formula & symmetry & functional & result \\
\hline
Sc3IrGe2 & Pnma & r2SCAN meta-GGA & Drude plasma frequency 1.61 eV; r.m.s. Fermi speed 2.35 ×10⁵ m/s; ρ$_{0λ}$ product 46.5 ×10⁻¹⁶ Ω m²; lowest Drude plasma frequency 1.17 eV; ħω_p (max) 2.11 eV; best-axis ρλ 30.5 ×10⁻¹⁶ Ω m² \\
Cs$_{2}$HfCl$_{5}$F & I4mm, #107 & r²SCAN+rVV10 & volume per atom 29.5 A^3/atom \\
Sr$_{2}$Al$_{2}$Si$_{3}$ (strontium aluminum silicide) & C2/m, #12 & r2SCAN meta-GGA & Drude plasma frequency 2.05 eV; r.m.s. Fermi speed 3.26 ×10⁵ m/s; ρ$_{0λ}$ product 41.0 ×10⁻¹⁶ Ω m²; lowest Drude plasma frequency 1.43 eV; ħω_p (max) 2.56 eV; best-axis ρλ 26.5 ×10⁻¹⁶ Ω m² \\
Cs$_{4}$Rb$_{2}$Zn$_{2}$O$_{5}$ (cesium rubidium zinc oxide) & C2/m, #12 & r2SCAN meta-GGA & Bader volume averaged over Cs sites 35.2 Å³; Bader volume averaged over Rb sites 25.5 Å³; Bader volume averaged over Zn sites 15.6 Å³; Bader volume averaged over O sites 18.4 Å³ \\